First-principles data

Crystal, Symmetry, System, Method, Remark, Ionization energy [eV]
InHBr, "C2/m, No. 12", "(0 0 1)-oriented surface, 13.4 Å film", HSE06, -, 5.56
InCu3O2, "Cmce, No. 64", "(0 1 0)-oriented surface, 11.0 Å film", r²SCAN+rVV10, -, 4.84
In3Ga2P3Sb2, "Cm, No. 8", "(0 1 0)-oriented surface, 6.3 Å film", r2SCAN, -, 5.21
LaCN2F, P21/m, "(110) surface, 12.6 Å film", HISS, -, 6.42
rhombohedral BaBiO3, R-3, "(11-20) surface, 9.3 Å film", r2SCAN, -, 5.22
Sr2CuP2O8, "C2/m, No. 12", "(0 0 1)-oriented surface, 18.8 Å film", optB88-vdW, not the ground state, 5.32
rubidium hexachlorotellurate(IV), "I4/m, No. 87", "(1 0 1)-oriented surface, 5.9 Å film", mBEEF, -, 6.67
Sr3Bi2, P-3m1, "(11-20) surface, 11.2 Å film", r²SCAN+SOC, -, 3.22
ScBiSe3, "P21/m, No. 11", "(0 1 0)-oriented surface, 7.9 Å film", LDA, -, 5.72
MgZn2N2, "P-3m1, No. 164", "(11-20)-oriented surface, 5.0 Å film", r²SCAN+D3(BJ), -, 4.93
HgZn2S3, "P21, No. 4", "(1 1 0)-oriented surface, 3.8 Å film", r2SCAN, -, 6.17
YNbIr2Sb2, "Pmn21, No. 31", "(0 1 0)-oriented surface, 9.0 Å film", HSE06, -, 3.49
Ag2Zn2TeO6, "C2/m, No. 12", "(0 1 0)-oriented surface, 4.6 Å film", r2SCAN, -, 5.42
MgYCuP2, P3m1, "(11-20) surface, 16.0 Å film", r2SCAN, -, 3.88
tetragonal potassium tetrahydridoborate, -, "(0 0 1)-oriented surface, 16.3 Å film", MS2, -, 7.01
Ca2SnTe3, "P-3m1, No. 164", "(11-20)-oriented surface, 4.5 Å film", HSE06, -, 5.25